First-principles data

molybdenum osmium boride (Mo2OsB2) [Pnnm, #58], relaxed using the r2SCAN functional, c the shortest axis and b the longest | LAK + Boltzmann transport with a constant relaxation time (remark: the same calculation in r2SCAN missed its lab check on Hall coefficients for a constant mean free path) | ordinary weak-field Hall coefficient at 295 K (negative if electron-like) (field along a): -1.81 ×10⁻¹⁰ m³/C | ordinary weak-field Hall coefficient at 295 K (negative if electron-like) (field along b): -0.755 ×10⁻¹⁰ m³/C | ordinary weak-field Hall coefficient at 295 K (negative if electron-like) (field along c): 1.55 ×10⁻¹⁰ m³/C | ordinary weak-field Hall coefficient at 295 K (negative if electron-like) (averaged over directions): -0.339 ×10⁻¹⁰ m³/C
Zr5Pb3Si [P63/mcm], r2SCAN structure | r2SCAN + Boltzmann transport with a constant mean free path (remark: this method missed its lab check; the mean Hall coefficient's sign depends on the scattering that is assumed; the bands' parts of the mean Hall coefficient nearly cancel, so unequal scattering could change even its sign) | ordinary weak-field Hall coefficient at 295 K (negative if electron-like) (field along a): -0.187 ×10⁻¹⁰ m³/C | ordinary weak-field Hall coefficient at 295 K (negative if electron-like) (field along c): 4.21 ×10⁻¹⁰ m³/C | ordinary weak-field Hall coefficient at 295 K (negative if electron-like) (averaged over directions): 1.28 ×10⁻¹⁰ m³/C